Computed values

Crystal & Space group & Case & Theory & Remark & Defect formation enthalpy ΔHf [eV] \\
\hline
PtIr3Y2Si4 & P-4m2 & neutral iridium vacancy defect (v_Ir) (4-fold site), 30 atoms per supercell, pure elements as reference & HSE & doubtful: it includes the strain energy of another functional's geometry & 2.48 \\
ZnCa4Sr3 & P4/mmm & neutral carbon interstitial defect (C_i), 32 atoms per supercell, pure elements as reference & PET-MAD-S 1.6 (machine-learned potential) & - & 0.86 \\
CuAu6Pd & P4/mmm & neutral copper antisite on the palladium site (Cu_Pd), 32 atoms per supercell, pure elements as reference & GGA-PBEsol & - & 0.31 \\
Ta3Bi2S6 & P63/mcm & neutral He interstitial, 44-atom cell, from the pure elements & GAM & doubtful: it includes the strain energy of another functional's geometry & 0.34 \\
AlAu4Sc2Mg & R-3m & neutral scandium vacancy defect (v_Sc), 32 atoms per supercell, pure elements as reference & mBEEF & doubtful: it includes the strain energy of another functional's geometry & 2.93 \\
La3RhIn3Sn2 & P31m & neutral Sn vacancy, 27-atom cell, from the pure elements & PET-OMAD-S (machine-learned potential) & - & 1.28 \\
TiTcPtAl & F-43m & neutral Ti-on-Pt antisite, 32-atom cell, from the pure elements & WC & doubtful: it includes the strain energy of another functional's geometry & 2.01 \\
Zn6SSe5 & Pmm2 & neutral Se vacancy (site 1 of 3), 24-atom cell, from the pure elements & GGA-PBEsol & - & 3.61 \\
HfV2MgO6 & R3 & neutral magnesium vacancy defect (Va_Mg), 40 atoms per supercell, pure elements as reference & r²SCAN & - & 4.09 \\
Bi2AuMg6 & P-62m & neutral magnesium vacancy defect (v_Mg) (10-fold site), 27 atoms per supercell, pure elements as reference & r²SCAN+SOC & doubtful: it includes the strain energy of another functional's geometry & 1.28 \\
GaPt5Mg & P4/mmm & neutral platinum vacancy defect (v_Pt) (12-fold site), 28 atoms per supercell, pure elements as reference & SevenNet-0 (machine-learned potential) & - & 1.26 \\
Pd12Mo & Im-3 & neutral interstitial molybdenum (Mo_i), Pd-rich environment, 26 atoms per supercell & LAK & doubtful: it includes the strain energy of another functional's geometry & 3.59 \\